{"compound": "Sn2GeSe6", "space_group": "P-31m", "system": "two-dimensional crystal, 2 layers", "method": "PBE+D3(BJ)", "electron affinity (EA) [eV]": 5.44}
{"compound": "FeCl3", "space_group": "P312", "system": "sheet, 1 layer", "method": "rev-vdW-DF2", "electron affinity (EA) [eV]": 6.98}